DFT results

Compound; Symmetry; System; Theory; Remark; Result
CsRbK2CdAs2; R3m; -; DFT-PBEsol; -; formation energy -0.39 eV/atom
MgZrIrAl; F-43m; -; DFT-r2SCAN; without LO-TO splitting; highest phonon wavenumber at q = 0 (without LO–TO splitting) 338 1/cm
ordered Al0.5In0.5SiS3; Cm; +2.4% [100] uniaxial strain, lateral dimensions fixed; HSE06+D3(BJ); -; "calculated Eg (direct) 2.502 eV; strain energy 2.328 meV atom⁻¹; uniaxial stress (tension positive) 1.445 GPa"
hexagonal diamond Si; -; +1% [0001] uniaxial strain, lateral dimensions fixed; WC; -; "strain energy 1.296 meV atom⁻¹; uniaxial stress (tension positive) 2.032 GPa"
FeCd2; Cmcm; -; DFT-r2SCAN; -; total magnetic moment per atom 0.91 μB per atom
W5Fe; P4/mmm; -; DFT-HSE06; -; "transverse elastic wave velocity in the polycrystal 2.820 km/s; Debye temperature derived from elastic moduli 377.1 K"
MoCu2Al; Cmmm; -; DFT-PBEsol; -; "DOS near EF (about ±0.4 eV) 0.307 states/eV per atom; highest Gamma-point phonon wavenumber of the calculated cell 368.2 1/cm"
In2Al5P3As4; R3m; -4.5% strain applied along the [0001] axis; GFN1-xTB (tight binding); -; "strain energy 12.82 meV atom⁻¹; uniaxial stress (tension positive) -3.752 GPa"